Simulation summary

C5H6O4S3 (C2/c, monoclinic) | r²SCAN+rVV10 | E_f -0.5 eV atom⁻¹